r2SCAN run on AuAg3Mg4 (R-3m, no. 166), recoil-free γ-ray resonance absorption by gold-197 finished: quadrupolar splitting for Au = 0.08 mm/s, EFG tensor eigenvalue Vzz for Au = 0.72 ×10²¹ V/m², quadrupole asymmetry parameter for gold = 0.00
r²SCAN+rVV10 run on non-crystalline antimony-tellurium-selenium (21 at.% Sb, 14 at.% Te and 65 at.% Se) finished: mean coordination = 2.255
HSE06+SOC run on Ba3TeS2 (P-3m1) finished: intrinsic electrical conductivity divided by the relaxation time at 900 K = 2.5e-05 ×10¹⁸ per Ω m s
r²SCAN+SOC run on Ga5Rh4Co (P4/mmm, no. 123) finished: magnetocrystalline anisotropy constant = 0.018 MJ/m³, MAE = 0.015 meV per magnetic atom
r2SCAN run on Fe3CuAl4 (P4/mmm) finished: real part of the dielectric constant at a wavelength of 633 nm = -1.2
r2SCAN run on CoVTa (Imma, no. 74) finished: θCW = 70 K
r2SCAN run on Sc6AtO12 (R-3, no. 148) finished: in-plane (ab) electron effective mass = 48 m_e, electron effective mass along the c axis = 34 m_e
r²SCAN+SOC run on ordered Cd0.25Zn0.75O (P3m1, no. 156) (remark: The undoped crystal's own electrons and holes change the coefficient by 10 μV/K or more up to 10¹⁸ per cm³ at 600 K and up to 10¹⁹ at 900 K, and the second set's often at heavier doping and lower temperature too. Those values, of which some even have their sign reversed, hang on the gap, and on giving electrons and holes the same relaxation time. r2SCAN usually makes a gap too narrow. HSE06 gives these bands a gap of 1.70 eV) finished: intrinsic Seebeck coefficient at 300 K = -849 μV K⁻¹
r²SCAN+SOC run on VCr14Fe (Cmmm) finished: orbital moment μL of Fe for spins parallel to the c axis = 0.044 Bohr magnetons, orbital moment μL of Fe for b-axis magnetisation = 0.042 Bohr magnetons
r2SCAN run on LiIrSb (P4/nmm) finished: Ir NQCC (absolute value) = 107 MHz, frequency of the uppermost Ir NQR line = 53.5 MHz
r2SCAN run on CrMnRuSi (I-4m2) finished: net spin moment = 0.20 μB per atom
r²SCAN+rVV10 run on C2/c CaGa4O7(20-1) on P63/mmc BaAgP(0001) finished: W_sep = 1.79 J m-2, interface dipole potential = 1.69 eV
r2SCAN run on ZnCaSi2N4 (I-4, no. 82) finished: polaron effective mass mp* (holes) = 9.0 m_e
r2SCAN run on Sc4Co3Au (P4/mmm) finished: Au NQCC (absolute value) = 13.8 MHz, frequency of the uppermost Au NQR line = 6.88 MHz
HSE06+SOC run on HfMgF6 (R-3, no. 148), CB electrons finished: thermoelectric power at 600 K and a carrier density of 1e+18 cm⁻³ = -664 μV K⁻¹, thermoelectric power at 600 K and a carrier density of 1e+19 cm⁻³ = -467 μV K⁻¹, thermoelectric power at 600 K and a carrier density of 1e+20 cm⁻³ = -281 μV K⁻¹, thermoelectric power at 600 K and a carrier density of 1e+21 cm⁻³ = -152 μV K⁻¹
r²SCAN+rVV10 run on CsRbAuCl (R3m), 197Au Mössbauer spectrum finished: quadrupolar splitting for Au = 0.20 mm/s, EFG tensor eigenvalue Vzz for Au = 1.85 ×10²¹ V/m², quadrupole asymmetry parameter for gold = 0.00